Simulation summary

aluminum and cerium co-doped monoclinic ZrO<sub>2</sub> (P21/c) on 6.25% and 3.12% of cation sites respectively, with 1.56% of O sites vacant for charge compensation, zero pressure, one Zr<sub>29</sub>Al<sub>2</sub>CeO<sub>63</sub> SQS by r2SCAN+rVV10 (remark: not checked against measurements) -> Hill bulk modulus 176 GPa, Hill shear modulus 90 GPa
ZrO<sub>2</sub> in the polar orthorhombic Pca2₁ phase with La on 6.25% of the cation sublattice, layered by filling adjacent cation planes ⊥ b in turn, and charge-compensating vacancies on 1.56% of O sites, supercell of Zr<sub>30</sub>La<sub>2</sub>O<sub>63</sub>, σ<sub>ij</sub> = 0 for all components by r2SCAN+rVV10 (remark: not checked against measurements) -> Hill bulk modulus 196 GPa, Hill shear modulus 98 GPa
polar orthorhombic (Pca21) Hf0.5Zr0.5O2 with Al on 3.12% of the cation sites and Ta on 3.12% of the cation sites, stress-free, one quasi-random Hf15Zr15AlTaO64 cell by DFT-r2SCAN (remark: not checked against measurements) -> Hill bulk modulus 202 GPa, Hill shear modulus 107 GPa
polar orthorhombic (Pca21) Hf0.5Zr0.5O2 with S on 3.12% of the anion sites, zero pressure, one Hf<sub>16</sub>Zr<sub>16</sub>O<sub>62</sub>S<sub>2</sub> SQS by DFT-r2SCAN (remark: not checked against measurements) -> Hill bulk modulus 205 GPa, Hill shear modulus 104 GPa